First-principles data

ωB97M-V/SMD//B3LYP-D4 run on first transition state in the aqueous cleavage of the Ga-O bond of Ga(OH)2(H2O)-OIn(OH)2(H2O) (a cluster model of an oxide of In, Ga, Zn or Sn, such as IGZO or ITO) by oxalic acid, 3 further explicit waters, etchant at 1 mol/L, a path on which the metal first binds the new group; at this point: Ga-O forms finished: Ga(central)–O(leaving) Wiberg index = 0.47, charge of the central Ga in Knizia's intrinsic atomic orbital scheme = 1.35 e, intrinsic atomic orbital (IAO) charge of the departing oxygen = -0.81 e, bond order (Wiberg) of the nascent Ga–O bond = 0.17